Task: estimate the PBEsol result for the band of the Ge-H stretch of GeH bonded to Ge and two Si (one mode per cell) at the reacting site after the step Ge2H6(g) → Ge2H5* + H* (at the two atoms of one dimer (bare Ge and bare Ge)) on clean Si(001)-(2×1) surface (2.4 nm² supercell) (remark: the product may have lower forms).
Answer: harmonic vibrational frequency 1998 cm⁻¹

Q: What does rev-vdW-DF2 give for the band of the Si-O stretch of OH bonded to Si (mixed with the motion of the slab's own bonds; bend of OH bonded to Si; 5 modes per cell) at the reacting site before the step Ta-O-H* + HfCl4 → Ta-O-HfCl3* + HCl (earlier: TaCl5 binds at O-H and loses Cl as HCl, then H2O replaces the grafted group's Cl with OH, releasing HCl (four times)) on (101) surface of α-cristobalite SiO<sub>2</sub> with 4.9 Q³ silanols/nm² (1.6 nm² supercell) (remark: such values missed their lab check in r2SCAN+rVV10)?
A: The harmonic vibrational frequency (intensity-weighted average) is 916 cm⁻¹.

Task: estimate the r2SCAN+rVV10 result for the band of the antisymmetric C-H stretch of CH3 bonded to Al (2 modes per cell) at the reacting site after the step O-H* + AlMe3 → O-AlMe2* + CH4 on hydroxylated m-HfO<sub>2</sub>(-111) with 2.3 terminal and 2.3 bridging OH groups per nm² (1.3 nm² supercell) (remark: such values missed their lab check in r2SCAN+rVV10; the product may have lower forms).
Answer: harmonic vibrational frequency (intensity-weighted average) 3070 cm⁻¹, anharmonic frequency (Morse estimate) 2942 cm⁻¹ and harmonic frequency with H replaced by D 2268 cm⁻¹

Task: estimate the r2SCAN+rVV10 result for the band of the scissor of NH2 bonded to Si (4 modes per cell) at the reacting site after the step N-H* + HfI4 → N-HfI3* + HI on NH<sub>2</sub>/NH-terminated β-Si<sub>3</sub>N<sub>4</sub>(0001) (6.0 NH<sub>2</sub> nm⁻², 6.0 NH nm⁻²) (1.5 nm² supercell) (remark: such values missed their lab check in r2SCAN+rVV10; the product may have lower forms).
Answer: harmonic vibrational frequency (intensity-weighted average) 1561 cm⁻¹ and harmonic frequency with H replaced by D 1168 cm⁻¹

Task: estimate the PBEsol result for the band of the skeletal bend at C bonded to two C, Mo and N (mixed with the skeletal bend at CH bonded to two C and two Mo; the 2nd highest in wavenumber of 3 such; one mode per cell) at the reacting site after the step aniline → NHPh* + H* (aniline dissociates at a bond to H) on bare Mo(110) (1.1 nm² cell) (remark: such values missed their lab check in r2SCAN+rVV10; the product may have lower forms).
Answer: harmonic vibrational frequency 576 cm⁻¹

Task: estimate the rev-vdW-DF2 result for the band of the wag of CH2 bonded to two C (one mode per cell) at the reacting site after the step Ru(chd)(CO)3 → Ru(chd)(CO)2* + CO (chd = 1,3-cyclohexadiene) on hydroxylated α-Al<sub>2</sub>O<sub>3</sub>(0001) surface with 15.3 bridging OH groups per nm² (1.4 nm² supercell) (remark: such values missed their lab check in r2SCAN+rVV10; the product may have lower forms).
Answer: harmonic vibrational frequency 1301 cm⁻¹